DFT results

1. HfPdGa (#190): r2SCAN meta-GGA orbital-resolved DOS at E$_{F}$ for Hf 5d (eV⁻¹ per Hf atom) 0.59, orbital-resolved DOS at E$_{F}$ for Pd 4d (eV⁻¹ per Pd atom) 0.14, orbital-resolved DOS at E$_{F}$ for Ga 4s (eV⁻¹ per Ga atom) 0.024, orbital-resolved DOS at E$_{F}$ for Ga 4p (eV⁻¹ per Ga atom) 0.17
2. Zr$_{3}$AuC$_{2}$ (#194): r2SCAN meta-GGA calculated band gap E$_{g}$ 0.00 eV